HISS run on H at an interstitial site in amorphous In-Ga-Zn oxide (In:Ga:Zn = 1:3:6 at. ratio), 154-atom supercell, sample 8 (remark: a learned potential made the glass; the activation energy is too high, to judge by measurements) finished: long-range migration barrier from the deepest site (charge +1) = 1.38 eV
r2SCAN run on Rh in Fm3̄m, uniaxial tension along [100] superimposed on a constant hydrostatic pressure of 4 GPa, other stress components relaxed, stress and strain relative to the hydrostatic state (remark: run without spin, though a magnetic state lies lower at the highest stress) finished: volume change (at 1% tensile strain) = 0.4 %, volume change (at 2.5% tensile strain) = 1.0 %, volume change (at 5% tensile strain) = 2.1 %, volume change (at 7.5% tensile strain) = 3.3 %, volume change (at 10% tensile strain) = 4.5 %
optB88-vdW//rev-vdW-DF2 run on reaction Ru(dmpd)2* → Ru(CH3C(CH)CHC(CH2)CH3)(dmpd)* + H* on Ru(0001) precovered with 5.0 H per nm², 1.59 nm² cell, dmpd: 2,4-dimethylpentadienyl (remark: the same calculation in rev-vdW-DF2 missed its lab check on clean surfaces' barriers; the search may have missed a lower arrangement of the layer; the barrier may be too low, as DFT didn't follow the whole path; no saddle, as the path falls straight to the products) finished: energy of the proposed path's top above the adsorbed reactant = 0.21 eV
B2GP-PLYP-D3(BJ)//ωB97X-D3(BJ) run on dissociative ionization of gaseous MoHCl₄ into MoHCl₃ + Cl⁺ + 2 e⁻ by electron impact (remark: not checked against measurements) finished: thermochemical threshold energy at 0 K = 15.28 eV
r2SCAN run on non-crystalline In-Zn oxide of metal composition In:Zn = 1:5, Zn atom (neighbours O at 1.95, 1.99 and 2.01 Å; H at 1.63 Å; nearest metal Zn at 2.81 Å; 1.63 Å from the defect) at an O vacancy holding one H (charge -1; as H on metal; the missing O was bonded to 4 Zn; nearest metals Zn at 1.8 Å, Zn at 1.9 Å, Zn at 2.2 Å, Zn at 2.8 Å and Zn at 3.4 Å) (remark: not checked against measurements; a learned potential made the glass; it may ionize in a larger cell; metals trap two of the electrons, and in HSE06 such forms are almost never as stable as charge +1; without the cell's charged background, about 0.2 eV higher per unit of positive charge; with the core hole its sign may differ) finished: initial-state Zn 1s binding-energy shift (relative to its element's mean in the defect-free film) = 0.36 eV, initial-state Zn 1s binding-energy shift (relative to the same atom without the defect) = 0.29 eV
BEEF-vdW on rescaled rev-vdW-DF2 geometries run on bromine incorporated at one Si lattice site 1.5 Å beneath the IrSi(011) surface (Si-terminated), b < a < c setting (remark: the same calculation in rev-vdW-DF2 missed its lab check on pure metals; metastable, as the impurity lies over 1 eV lower away from the site) finished: substitution energy (Br taken from gaseous HBr minus ½ H2, Si returned to solid Si) = 4.11 eV
transition-state theory on rev-vdW-DF2//r²SCAN+rVV10 run on amorphous SiO2 with 4.1 OH per nm², reaction W(CO)6 → W(CO)5* + CO at a full inhibitor layer of (dimethylamino)trimethylsilane (bound by SiMe3(NMe2) + H* → SiC3H9* + C2H7N; 2.8 per nm²), less one molecule per cell,, 1.45 nm² cell, gas at 10 Pa (remark: not checked against measurements; one patch of a glass that a learned potential made; the slab has a lower form; with estimated vibrations) finished: log10 of the net rate per site in s⁻¹, ignoring competing reactions (150 °C) = -15.7, log10 of the net rate per site in s⁻¹, ignoring competing reactions (250 °C) = -12.8, log10 of the net rate per site in s⁻¹, ignoring competing reactions (350 °C) = -10.9
optB88-vdW//r²SCAN+rVV10 run on Mo (110), bare, reaction Ru(EtCp)2 → C14H17Ru* + H* (by C-H scission; Ru(EtCp)2 = bis(ethylcyclopentadienyl)ruthenium) at a full inhibitor layer of (dimethylamino)trimethylsilane (bound by SiMe3(NMe2) → SiC5H14N* + ½ H2; 2.0 per nm²), less one molecule per cell,, cell footprint 1.54 nm² (remark: not checked against measurements; an unconfirmed saddle) finished: transition-state energy (relative to the separated reactants) = -2.37 eV, activation barrier (from the adsorbed state) = 0.32 eV, shift of the transition-state energy by the inhibitor (inhibited less uninhibited surface, each at its best site) = 0.12 eV
r2SCAN run on a-InGaZnO₄ model prepared by cooling at 270 K/ps, O atom (bonded to 3 In and 1 Ga; 2.97 Å from the defect) at interstitial H (charge -1; as a hydroxyl; nearest metals Ga at 2.5 Å, Ga at 2.6 Å, Zn at 2.6 Å, In at 2.7 Å and Ga at 2.8 Å) (remark: such values missed their lab check; a learned potential made the glass; it may ionize in a larger cell; metals trap two of the electrons, and in HSE06 such forms are almost never as stable as charge +1; includes a lasting rearrangement of the glass) finished: quadrupole coupling C_Q of ¹⁷O = -3.25 MHz, field-gradient asymmetry η = 0.87
r²SCAN-D4//ωB97X-D3(BJ) run on gas-phase dissociative electron attachment e⁻ + SnMe(NH2)2 → SnMe(NH2) + NH2⁻ (remark: not checked against measurements) finished: thermochemical threshold energy at 0 K = 1.10 eV
HSE06 (partly with r²SCAN force constants) + T-matrix and Boltzmann transport run on 4H-SiC, W-for-C substitution, 4H structure, 1×10²⁰ neutral defects per cm³, tungsten relaxed away from the hexagonal carbon site, resembling an interstitial-vacancy complex (remark: the same calculation in r2SCAN missed its lab check; from a small supercell, whose images affect the defect strongly) finished: mean phonon-defect scattering rate from the force-constant change alone (2 THz) = 0.29 ns⁻¹, mean phonon-defect scattering rate from the force-constant change alone (3 THz) = 1.5 ns⁻¹, mean phonon-defect scattering rate from the force-constant change alone (4 THz) = 5.4 ns⁻¹, mean phonon-defect scattering rate from the force-constant change alone (6 THz) = 56 ns⁻¹, mean phonon-defect scattering rate from the force-constant change alone (8 THz) = 200 ns⁻¹, mean phonon-defect scattering rate from the force-constant change alone (12 THz) = 160 ns⁻¹
PBEsol on HSE06 geometries run on bilayer of a-HfO₂ on top of a-InGa₃Zn₂O₈, model's only O atom bonded to one Ga, one Hf, one In and one Zn in the amorphous InGa3Zn2O8 in a stack (remark: atoms' shifts narrowly missed their lab check; one small model of the interface) finished: initial-state O 1s binding-energy shift (relative to the mean line inside the amorphous InGa3Zn2O8) = -0.49 eV
scalar-relativistic r²SCAN run on isolated neutral C–I diatomic system, vs. Ecm, classical scattering on the repulsive part of V(r), lowest state found (remark: not checked against measurements) finished: momentum-transfer cross section (at 100 eV) = 3.08 Å², momentum-transfer cross section (at 300 eV) = 1.72 Å², momentum-transfer cross section (at 1000 eV) = 0.802 Å², momentum-transfer cross section (at 3000 eV) = 0.345 Å²
r²SCAN+rVV10 run on bare Cu(111) facet, reaction F* + H* → HF (ligand's removal by adsorbed hydrogen; following HF → F* + H*), cell cross-section 0.88 nm² parallel to the surface finished: H-F distance at the transition state (a bond that the reaction forms) = 1.32 Å, H-Cu distance at the transition state (a bond that the reaction breaks, shortest of 3) = 1.86 Å, H-Cu distance at the transition state (a bond that the reaction breaks, longest of 3) = 3.21 Å, F-Cu distance at the transition state (a bond that the reaction breaks, shortest of 3) = 2.32 Å, F-Cu distance at the transition state (a bond that the reaction breaks, longest of 3) = 3.52 Å, lower bound on the transition state's imaginary frequency = 1197 cm-1
r²SCAN+rVV10 run on a shorted capacitor of polar (Pca21) Hf0.5Zr0.5O2 (001) between Mo(001) electrodes, 8 cation planes thick, ordered alloy, bcc Mo strained to fit the film, abrupt single-domain model, polarization counted from cubic fluorite, planes counted from the interface that the polarization points away from (remark: not checked against measurements; the electrode is strained by up to 5.6%) finished: density of states at the Fermi level in cation plane 7 = 0.011 per eV per cation, density of states at the Fermi level in cation plane 8 = 0.20 per eV per cation
ωB97M-V/SMD//B3LYP-D4 run on the aqueous cleavage of the Zr-N bond of Zr(OH)3-NH2 (a cluster model of the oxidised surface of a nitride of Zr) by water, 3 further explicit waters, in pure water, hydrolysis (remark: this method missed its lab check; the change with temperature is unreliable; the metal has fewer neighbors than in many solids, so may react far more easily than its film; the metal may hold too few waters; ωB97M-V's barriers on metals are below measured ones) finished: Gibbs energy barrier at 80 °C (largest rise from the reactants or any minimum reached first) = 47.4 kJ/mol, log10 of the Eyring rate per bond in s⁻¹ (80 °C, in pure water) = 5.9, Gibbs energy barrier at 160 °C (largest rise from the reactants or any minimum reached first) = 48.3 kJ/mol, log10 of the Eyring rate per bond in s⁻¹ (160 °C, in pure water) = 7.1
RPBE//rev-vdW-DF2 run on SiF2 adsorbed on Si/Ti-terminated C54-TiSi2(131) (axes a < b < c) (remark: the same calculation in rev-vdW-DF2 missed its lab check on binding energies) finished: harmonic free energy of adsorption at 10 Pa (200 °C) = -0.66 eV, harmonic free energy of adsorption at 10 Pa (300 °C) = -0.40 eV, harmonic free energy of adsorption at 10 Pa (400 °C) = -0.14 eV
RPBE//r²SCAN+rVV10 run on hydroxylated monoclinic HfO2(-111), with 2.3 terminal OH and 2.3 bridging OH per nm², after replacing 3.1 OH per nm² by F, reaction OH(surface) + HF(g) → F(surface) + H2O(g), 1.31 nm² cell (remark: not checked against measurements) finished: mean reaction energy (from zero up to this coverage) = -0.55 eV, mean reaction energy (from 1.5 per nm² up to this coverage) = -0.49 eV
optB88-vdW//rev-vdW-DF2 run on Al(C₂H₅)Cl₂ adsorbate on the Al/Ni-terminated NiAl(110) facet (remark: the same calculation in rev-vdW-DF2 missed its lab check on binding energies) finished: harmonic free energy of adsorption at 10 Pa (200 °C) = -0.36 eV, harmonic free energy of adsorption at 10 Pa (300 °C) = -0.10 eV, harmonic free energy of adsorption at 10 Pa (400 °C) = 0.17 eV
r²SCAN+rVV10 + SOC run on a vacancy of S beside a vacancy of S in the same plane in free-standing monolayer 1T-ZrS2 (remark: a shallow level, mostly set by the cell's size; depends on the cell's size; an unsure charge correction; such values missed their lab check) finished: transition level above valence band (+2/+1) = 0.98 eV, transition level below conduction band (+2/+1) = 0.51 eV, transition level relative to the vacuum level (+2/+1) = -5.78 eV
DD-r²SCAN run on Si, Nb interstitial, lowest-energy configuration for each charge state finished: relaxation volume (charge -1, Fermi level at the valence band top) = 5.0 Å³, relaxation volume (charge -1, Fermi level at the conduction band bottom) = 7.7 Å³, slope of the formation energy with tensile biaxial strain in the (001) plane (charge -1, Fermi level at the valence band top) = -39 meV/%, slope of the formation energy with tensile strain under uniaxial stress along [110] (charge -1, Fermi level at the valence band top) = -18 meV/%
HSE06 (partly with r²SCAN force constants) + T-matrix and Boltzmann transport run on InAs, F interstitial, defect charge -1, concentration 1e20 cm⁻³, carrier-phonon scattering not included (remark: the same calculation in r2SCAN missed its lab check on dopants that give free carriers; the defect's scattering is probably a little low) finished: reduction of the lattice thermal conductivity at 300 K = 34 %, added thermal resistivity at 300 K = 19 m K/kW
ωB97M-V without VV10//ωB97X-D3(BJ) run on gaseous Hf(SiCl3)Cl3, name: trichloro(trichlorosilyl)hafnium (remark: not checked against measurements) finished: mean static electronic polarizability = 22.2 Å³
r²SCAN on r²SCAN+rVV10 geometries run on free-standing (011) slab of monoclinic (P21/c) ZrO₂ with 8 cation layers, adsorbate density 5 H₂O/38 Å² on each face (remark: the same calculation in r2SCAN+rVV10 missed its lab check) finished: surface energy (mean of both faces, relative to the crystal and free H2O at 0 K) = -0.79 J/m², energy change from the bare film (per H2O taken up, negative if favorable) = -1.127 eV
LDA on r²SCAN+rVV10 geometries run on substrate-free SnO₂ film (tetragonal rutile, P42/mnm) with (101) orientation and 6 layers of cations, adsorbate density 1 HCl/27 Å² on each face (remark: not checked against measurements) finished: surface energy (mean of both faces, relative to the crystal and free HCl at 0 K) = 0.39 J/m², energy relative to the bulk rutile (P42/mnm) phase and free HCl at 0 K = 111.3 meV per cation, energy change from the bare film (per HCl taken up, negative if favorable) = -2.387 eV
LAK with a full core hole on r²SCAN geometries run on non-crystalline In-Ga oxide of metal composition In:Ga = 3:1, O atom (neighbours In at 2.12 Å (which has 6 O), In at 2.17 Å (5 O), In at 2.26 Å (6 O), In at 2.27 Å (5 O); 2.76 Å from the defect) at an O vacancy (charge +2; the missing O was bonded to 2 In and 1 Ga; nearest metals In at 2.4 Å, In at 2.5 Å, Ga at 3.0 Å, In at 3.2 Å and Ga at 3.4 Å) (remark: such values missed their lab check; a learned potential made the glass) finished: shift of the onset of the O K-edge absorption (relative to the same atom without the defect) = -0.06 eV, shift of the centroid of the O K-edge absorption (relative to the same atom without the defect) = 0.09 eV
PBE0-D3(BJ)/SMD//B3LYP-D4 run on Si–C bond scission by water in the low-k SiOCH cluster model Si(OSiH₃)₃–CH₃ under aqueous conditions, +3 explicit H2O, pure H2O, associative, not the lowest path found (remark: this method missed its lab check) finished: Gibbs energy barrier at 25 °C (largest rise from the reactants or any minimum reached first) = 203.6 kJ/mol
HSE06 run on V_O defect in the interface region of a-ZrO₂ on a-Al₂O₃, distance to interface 1 = 5.4 Å, in a-ZrO₂, Zr coordination number 3 (remark: one site in one model; a lower structure may be missing; this method missed its lab check) finished: effective correlation energy U (charge +1) = -0.21 eV
CCSD(T)//PBE0-D3(BJ) run on gas-phase reaction [GaMe2Cl]2 → 2 GaMe2Cl finished: dissociation enthalpy at 298 K = 108.4 kJ/mol
transition-state theory on ωB97M-V//r²SCAN+rVV10 run on Si₀.₅Ge₀.₅(100)-(2×1) with the dangling bond of each dimer atom saturated by one H, reaction AsH3 → AsH2* + H* (opening one of the surface's Si-Ge bonds), in-plane cell area 1.22 nm², pressure of the gas 10 Pa (remark: r2SCAN+rVV10 missed its lab check on sticking probabilities; one random arrangement of the alloy) finished: log10 of the net rate per site in s⁻¹, ignoring competing reactions (150 °C) = -20.2, log10 of the net rate per site in s⁻¹, ignoring competing reactions (250 °C) = -16.1, log10 of the net rate per site in s⁻¹, ignoring competing reactions (350 °C) = -13.3, log10 of the net rate per site in s⁻¹, ignoring competing reactions (450 °C) = -11.3
HSE06 run on Si₄O₅N₂ on (001) silicon, Si atom (bonded to 3 O at 1.61 to 1.64 Å and 1 N at 1.78 Å; 0.6 Å into the amorphous Si4O5N2 from the interface) in a stack (remark: one small model of the interface) finished: intrinsic-atomic-orbital (IAO) charge of Si (ground state) = 1.71 e
r²SCAN+rVV10 run on Sb-doped wurtzite AlN with Sb on 25% of cation sites, fully relaxed, single Al₃₆Sb₁₂N₄₈ SQS (remark: this method missed its lab check) finished: optical permittivity perpendicular to c = 6.95, optical permittivity along c = 7.57